Simulation summary

HSE06@PBE run on tetragonal ordered W₀.₇₅Mo₀.₂₅O₃ (space group P4, tetragonal) finished: calculated minimum direct energy gap = 2.355 eV
r²SCAN run on LiAu2PbSn2 (space group R3m) finished: density of states within about 0.2 eV of the Fermi energy = 0.470 states/eV per atom
GGA-PBEsol run on hexagonal Ti₃Co₃Ge₂Si (space group P-62m, hexagonal), -0.5% biaxial strain parallel to (0001) finished: magnetization M = 0.0 μ_B/atom
vdW-DF run on tetragonal NaReO₄ (sodium rhenium oxide) (space group I4₁/amd, tetragonal) finished: harmonic mean of the directional hole effective masses = 3.008 m0, elastic tensor component C11 = 41.77 GPa, elastic tensor component C12 = 8.26 GPa, elastic tensor component C13 = 31.14 GPa, elastic tensor component C33 = 47.69 GPa